First-principles data

When the TiW2(1 0 0) surface in #69 (4.7 Å slab) is calculated with EAM (force field), the surface energy is 2.46 J/m2.

We ran r²SCAN on the stannic selenide(1 1 0) surface in #122 (13.4 Å slab) and found that its surface energy is 0.51 J/m2.

We ran SevenNet-0 (machine-learned potential) on the Ag3Cd(0001) surface in #194 (9.6 Å slab) and found that its surface energy is 0.64 J/m2.

When the TiVSi4(0 0 1) surface in #13 (5.8 Å slab) is calculated with LDA, the surface energy is 2.33 J/m2.